First-principles data

Compound & Space group & System & Functional & Result \\
\hline
CuGaSSe & Cc & (100) plane strained biaxially by -2.4% & RPBE & harmonic mean of the directional hole effective masses 0.272 m₀; strain energy 9.502 meV per atom; ⟨σ$_∥$⟩ (tension positive) -2.921 GPa \\
TaHfS₂Te₂ & - & two-dimensional crystal & r2SCAN+rVV10 & computed band gap 0.0 eV \\
BaSrHf2O6 & Fm-3m & -1.5% biaxial strain in the (001) plane & GGA-PBEsol & mean atomic volume 14 A^3/atom \\
Sn$_3$PbSe$_2$Te$_2$ & I4/mmm & (001) plane strained biaxially by +3% & LDA & mean atomic volume 30 A^3/atom \\
Al$_3$NP$_2$ & P3m1 & - & GGA-PBEsol & modulus of rigidity (Hill average) 45.53 GPa; Hill-averaged Young's modulus 118.9 GPa; C$_{11}$ 158.6 GPa; C$_{12}$ 70.90 GPa; C$_{13}$ 60.66 GPa; C$_{33}$ 225.6 GPa \\
ordered AlP$_{0.8}$As$_{0.2}$ & I$\bar{4}$ & - & GGA-PBEsol & ΔH$_f$ -0.5 eV per atom \\
SrMgGe & F-43m & on the lattice of CaMgGe & HSEsol & computed minimum direct band gap 1.310 eV \\
BeZnO$_2$ & P3m1 & - & HSE06 & computed minimum direct band gap 3.789 eV \\